[BLYP] Zr3Cd3Cu2 [P-62m] (remark: doubtful: it includes the strain energy of another functional's geometry): formation energy = -0.03 eV/atom
[DFT (PBEsol)] BaPt2Ga2 [I4/mmm]: formation energy = -0.76 eV/atom
[MS2] Ba2TiSnS6 [R-3] (remark: doubtful: it includes the strain energy of another functional's geometry): formation energy = -1.47 eV/atom
[PBEsol+D3(BJ)] GaB2P2Sb [P3m1]: formation energy = 0.06 eV/atom
[r2SCAN+D3(BJ)] MgZn4SeS2Te2 [Cm] (remark: doubtful: it includes the strain energy of another functional's geometry): formation energy = -0.88 eV/atom
[PET-OMAD-S (machine-learned potential)] ZnAl2SnSb4 [I-42m]: formation energy = -0.07 eV/atom
[r2SCAN meta-GGA] Zn4SSe2Te [P3m1]: formation energy = -0.77 eV/atom
[DFT (PBEsol)] MoRh2Cu [Pmmm]: formation energy = -0.12 eV/atom
[PET-OMat-S (machine-learned potential)] CuGaSeS [Cc]: formation energy = -0.52 eV/atom
[r2SCAN meta-GGA] HfTi2V6Mn3 [Immm]: formation energy = -0.03 eV/atom
[RPA@r2SCAN] CaSnSe2 [R-3m] (remark: doubtful: it includes the strain energy of another functional's geometry): formation energy = -1.29 eV/atom
[vdW-DF] Ti6PdSn [Pm-3] (remark: doubtful: it includes the strain energy of another functional's geometry): formation energy = -0.25 eV/atom
[DFT-LDA] Cd3Hg3Se2Te4 [Cm] (remark: doubtful: it includes the strain energy of another functional's geometry): formation energy = -0.27 eV/atom
[PET-OMat-S (machine-learned potential)] In3AlSb3As [Cm]: formation energy = -0.15 eV/atom
[DFT (PBEsol)] Mn3HgS3Te [Pmm2] (remark: not the ground state): formation energy = -0.23 eV/atom
[OFR2] Cs3RbAu2P2 [Pm]: formation energy = -0.52 eV/atom
[r2SCAN+D3(BJ)] Hf2ZrSnSe8 [P3m1]: formation energy = -1.28 eV/atom
[r2SCAN meta-GGA] AgInRuH6 [P312]: formation energy = 0.08 eV/atom
[DFT (PBEsol)] Ca8N2Sb2TeSe [Amm2]: formation energy = -1.32 eV/atom
[PET-OMat-S (machine-learned potential)] YZn2Al2 [I4/mmm]: formation energy = -0.41 eV/atom
[r2SCAN+D4] BeCdSe2 [P-4m2]: formation energy = -0.77 eV/atom
[RPA@r2SCAN] WMoIrNi [Pmmm]: formation energy = -0.11 eV/atom
[DFT (PBEsol)] Zn3Te2O [Cmc21]: formation energy = -0.65 eV/atom
[vdW-DF2] CaIn2S3O [Cm]: formation energy = -1.35 eV/atom